| Crystal | Space group | Theory | Result | measured |
|---|---|---|---|---|
| FeS2O6F2 | C2 | r2SCAN+U | ρ 2.86 g/cm³; E_compound − E_competing phases 28 meV/atom | - |
| NaGdTiGeO6 | P21 | r2SCAN+U | ρ 6.12 g/cm³; E_compound − E_competing phases 11 meV/atom | - |
| Fe5Al3O12 | P1 | GGA-PBE | ρ 4.71 g/cm³; E_compound − E_competing phases 74 meV/atom; cohesive energy (E_coh) 5.46 eV atom⁻¹ | - |
| CrSeBr | F-43m | GGA-PBE | ρ 4.74 g/cm³; E_compound − E_competing phases 13 meV/atom; cohesive energy (E_coh) 3.36 eV atom⁻¹ | - |
| CsZn4TlSb4 | I4 | r²SCAN | ρ 6.57 g/cm³; E_compound − E_competing phases 55 meV/atom; cohesive energy (E_coh) 2.04 eV atom⁻¹; Fermi-level density of states 0.51 per eV per atom | - |
| vanadium sesquioxide (V2O3) | Ibca | r²SCAN | ρ 4.84 g/cm³; E_compound − E_competing phases 21 meV/atom; cohesive energy (E_coh) 6.19 eV atom⁻¹; Fermi-level density of states 0.31 per eV per atom | V2O3 (R-3c): density 4.87 g/cm³ (293 K), cohesive energy 6.21 eV per atom (heats of formation) |
| lithium tetraiodoaluminate (LiAlI4) | P-42c | r2SCAN+rVV10 | ρ 3.89 g/cm³; E_compound − E_competing phases 7 meV/atom; cohesive energy (E_coh) 2.84 eV atom⁻¹ | - |
| Sr2CrOsO6 | R-3 | r2SCAN+rVV10 | ρ 7.26 g/cm³; E_compound − E_competing phases -93 meV/atom; cohesive energy (E_coh) 5.83 eV atom⁻¹ | - |